{"compound": "Ca2Fe2O5 (calcium iron oxide)", "space_group": "#5", "method": "r2SCAN+U+rVV10", "maximum altermagnetic spin splitting [eV]": 0.38, "mean altermagnetic band splitting [eV]": 0.074, "energy of the lowest non-altermagnetic order relative to the lowest altermagnetic order [meV per magnetic atom]": 8.2}
{"compound": "RuSF3", "space_group": "Cc", "method": "r²SCAN", "maximum altermagnetic spin splitting [eV]": 0.27, "mean altermagnetic band splitting [eV]": 0.056, "energy of the lowest non-altermagnetic order relative to the lowest altermagnetic order [meV per magnetic atom]": 1.2}
{"compound": "FeCrF7", "space_group": "Imma", "method": "r2SCAN+U", "maximum altermagnetic spin splitting [eV]": 0.12, "mean altermagnetic band splitting [eV]": 0.023, "energy of the lowest non-altermagnetic order relative to the lowest altermagnetic order [meV per magnetic atom]": 3.0}
{"compound": "MnNb2S4", "space_group": "Pc", "method": "r2SCAN+rVV10", "maximum altermagnetic spin splitting [eV]": 0.08, "mean altermagnetic band splitting [eV]": 0.018, "energy of the lowest non-altermagnetic order relative to the lowest altermagnetic order [meV per magnetic atom]": 1.6}
{"compound": "CuMnSeI", "space_group": "#9", "method": "r²SCAN", "maximum altermagnetic spin splitting [eV]": 0.23, "mean altermagnetic band splitting [eV]": 0.044, "energy of the lowest non-altermagnetic order relative to the lowest altermagnetic order [meV per magnetic atom]": 6.6}
{"compound": "Co3PdF12", "space_group": "C2/c", "method": "r2SCAN+U", "maximum altermagnetic spin splitting [eV]": 0.56, "mean altermagnetic band splitting [eV]": 0.208, "energy of the lowest non-altermagnetic order relative to the lowest altermagnetic order [meV per magnetic atom]": 14.9}
{"compound": "RbRu2O4F3", "space_group": "Cm", "method": "r2SCAN+rVV10", "maximum altermagnetic spin splitting [eV]": 0.21, "mean altermagnetic band splitting [eV]": 0.049, "energy of the lowest non-altermagnetic order relative to the lowest altermagnetic order [meV per magnetic atom]": 0.1}
{"compound": "Ba4Cu3SnO9", "space_group": "Pm-3n", "method": "r²SCAN", "maximum altermagnetic spin splitting [eV]": 0.27, "mean altermagnetic band splitting [eV]": 0.021, "energy of the lowest non-altermagnetic order relative to the lowest altermagnetic order [meV per magnetic atom]": 27.4}
{"compound": "MoClF2", "space_group": "I41/amd", "method": "r2SCAN+U", "maximum altermagnetic spin splitting [eV]": 0.48, "mean altermagnetic band splitting [eV]": 0.098, "energy of the lowest non-altermagnetic order relative to the lowest altermagnetic order [meV per magnetic atom]": 10.9}
{"compound": "NaPrMn2O6", "space_group": "R32", "method": "r²SCAN", "maximum altermagnetic spin splitting [eV]": 0.16, "energy of the lowest non-altermagnetic order relative to the lowest altermagnetic order [meV per magnetic atom]": 8.4}
{"compound": "KCoO2", "space_group": "P41212", "method": "r2SCAN+U", "maximum altermagnetic spin splitting [eV]": 0.34, "mean altermagnetic band splitting [eV]": 0.028, "energy of the lowest non-altermagnetic order relative to the lowest altermagnetic order [meV per magnetic atom]": 51.6}
{"compound": "Fe2O(AsO4)", "space_group": "#15", "method": "r2SCAN+U", "maximum altermagnetic spin splitting [eV]": 0.42, "mean altermagnetic band splitting [eV]": 0.089, "energy of the lowest non-altermagnetic order relative to the lowest altermagnetic order [meV per magnetic atom]": 19.2}
{"compound": "hematite (Fe2O3)", "method": "r2SCAN+U+rVV10", "maximum altermagnetic spin splitting [eV]": 0.42, "mean altermagnetic band splitting [eV]": 0.072, "energy of the lowest non-altermagnetic order relative to the lowest altermagnetic order [meV per magnetic atom]": 84.3}
{"compound": "LiMnCrF6 (lithium manganese chromium fluoride)", "space_group": "#102", "method": "r2SCAN+U", "maximum altermagnetic spin splitting [eV]": 0.22, "mean altermagnetic band splitting [eV]": 0.039, "energy of the lowest non-altermagnetic order relative to the lowest altermagnetic order [meV per magnetic atom]": 0.5}
{"compound": "CoMoTeO6", "space_group": "#18", "method": "r2SCAN+rVV10", "maximum altermagnetic spin splitting [eV]": 0.08, "mean altermagnetic band splitting [eV]": 0.016, "energy of the lowest non-altermagnetic order relative to the lowest altermagnetic order [meV per magnetic atom]": 0.0}
{"compound": "FeSbO4", "space_group": "#109", "method": "r2SCAN+U", "maximum altermagnetic spin splitting [eV]": 0.59, "mean altermagnetic band splitting [eV]": 0.123}
{"compound": "CsCrICl2", "space_group": "#132", "method": "r2SCAN+U", "maximum altermagnetic spin splitting [eV]": 0.52, "mean altermagnetic band splitting [eV]": 0.075, "energy of the lowest non-altermagnetic order relative to the lowest altermagnetic order [meV per magnetic atom]": 10.8}
{"compound": "ordered CoI1.5Cl0.5", "space_group": "#5", "method": "r2SCAN+rVV10", "maximum altermagnetic spin splitting [eV]": 0.33, "mean altermagnetic band splitting [eV]": 0.059, "energy of the lowest non-altermagnetic order relative to the lowest altermagnetic order [meV per magnetic atom]": 9.2}
{"compound": "Li2CrCl4", "space_group": "C2/c", "method": "r2SCAN+U", "maximum altermagnetic spin splitting [eV]": 0.03, "mean altermagnetic band splitting [eV]": 0.008, "energy of the lowest non-altermagnetic order relative to the lowest altermagnetic order [meV per magnetic atom]": 0.1}
{"compound": "LiMnCl3 (lithium manganese chloride)", "space_group": "#182", "method": "r2SCAN+U", "maximum altermagnetic spin splitting [eV]": 0.30, "mean altermagnetic band splitting [eV]": 0.046, "energy of the lowest non-altermagnetic order relative to the lowest altermagnetic order [meV per magnetic atom]": 10.5}
{"compound": "NaMn2SbSe", "space_group": "#99", "method": "r²SCAN", "maximum altermagnetic spin splitting [eV]": 0.72, "mean altermagnetic band splitting [eV]": 0.262, "energy of the lowest non-altermagnetic order relative to the lowest altermagnetic order [meV per magnetic atom]": 0.0}
{"compound": "KRuO3 (potassium ruthenium oxide)", "space_group": "#194", "method": "r²SCAN", "maximum altermagnetic spin splitting [eV]": 0.08, "energy of the lowest non-altermagnetic order relative to the lowest altermagnetic order [meV per magnetic atom]": 47.4}
{"compound": "CsPd2F6 (cesium palladium fluoride)", "space_group": "#74", "method": "r²SCAN", "maximum altermagnetic spin splitting [eV]": 0.19, "mean altermagnetic band splitting [eV]": 0.032, "energy of the lowest non-altermagnetic order relative to the lowest altermagnetic order [meV per magnetic atom]": 18.3}
{"compound": "Mn2HF3", "space_group": "P-421m", "method": "r2SCAN+U", "maximum altermagnetic spin splitting [eV]": 0.58, "mean altermagnetic band splitting [eV]": 0.094, "energy of the lowest non-altermagnetic order relative to the lowest altermagnetic order [meV per magnetic atom]": 0.2}
{"compound": "ZnCoSeS", "space_group": "#24", "method": "r²SCAN", "maximum altermagnetic spin splitting [eV]": 0.19, "mean altermagnetic band splitting [eV]": 0.058, "energy of the lowest non-altermagnetic order relative to the lowest altermagnetic order [meV per magnetic atom]": 15.8}
{"compound": "NaCaCr2O6 (sodium calcium chromium oxide)", "space_group": "#7", "method": "r2SCAN+U", "maximum altermagnetic spin splitting [eV]": 0.07, "mean altermagnetic band splitting [eV]": 0.008, "energy of the lowest non-altermagnetic order relative to the lowest altermagnetic order [meV per magnetic atom]": -0.3}
{"compound": "NaPrTc2O6 (sodium praseodymium technetium oxide)", "space_group": "#155", "method": "r²SCAN", "maximum altermagnetic spin splitting [eV]": 0.11, "energy of the lowest non-altermagnetic order relative to the lowest altermagnetic order [meV per magnetic atom]": 77.1}
{"compound": "CrSiO3", "space_group": "#62", "method": "r2SCAN+U", "maximum altermagnetic spin splitting [eV]": 0.05, "mean altermagnetic band splitting [eV]": 0.007, "energy of the lowest non-altermagnetic order relative to the lowest altermagnetic order [meV per magnetic atom]": 2.0}
{"compound": "CoFeF6", "space_group": "Imma", "method": "r2SCAN+U", "maximum altermagnetic spin splitting [eV]": 0.28, "mean altermagnetic band splitting [eV]": 0.050, "energy of the lowest non-altermagnetic order relative to the lowest altermagnetic order [meV per magnetic atom]": 1.6}
{"compound": "MgNi2O4 (magnesium nickel oxide)", "space_group": "#74", "method": "r2SCAN+U", "maximum altermagnetic spin splitting [eV]": 0.53, "mean altermagnetic band splitting [eV]": 0.062, "energy of the lowest non-altermagnetic order relative to the lowest altermagnetic order [meV per magnetic atom]": 27.4}
{"compound": "Li3MnAgBi2 intermetallic", "space_group": "#24", "method": "r2SCAN+rVV10", "maximum altermagnetic spin splitting [eV]": 0.28, "mean altermagnetic band splitting [eV]": 0.057, "energy of the lowest non-altermagnetic order relative to the lowest altermagnetic order [meV per magnetic atom]": 13.1}
{"compound": "NaCuMnTe2", "space_group": "Fdd2", "method": "r²SCAN", "maximum altermagnetic spin splitting [eV]": 0.33, "mean altermagnetic band splitting [eV]": 0.074, "energy of the lowest non-altermagnetic order relative to the lowest altermagnetic order [meV per magnetic atom]": 18.4}